SevenNet-0 (machine-learned potential) gives BiY2O2 (space group I4/mmm) a volume per atom of 20.8 A^3/atom.
BEEF-vdW predicts that PtRh7 (space group Fm-3m) has a volume per atom of 14.5 A^3/atom.
DFT (r2SCAN) predicts that CdAlNO (space group Pmc21) has a volume per atom of 12.7 A^3/atom.
DFT (PBEsol) predicts that Zr6HfAl (space group P-6m2) has a volume per atom of 21.4 A^3/atom.